Computed values

Q: What does r²SCAN+D3(BJ) give for Bi2SSeTe [P21/m]?
A: The average electron effective mass is 0.17 m_e.